{"compound": "Al₃Y", "space_group": "P6₃/mmc", "system": "Al excess of 0.2 at.%", "method": "PBEsol + transition-state theory with r²SCAN vibrations", "remark": "the same calculation in r2SCAN missed its lab check on diffusion in compounds; a lower path may exist", "lg(D∥c/(cm²/s)) for net, non-tracer transport of complete formula units, T = 100 °C": -48.0, "lg(D∥c/(cm²/s)) for net, non-tracer transport of complete formula units, T = 300 °C": -31.6, "lg(D∥c/(cm²/s)) for net, non-tracer transport of complete formula units, T = 400 °C": -27.1}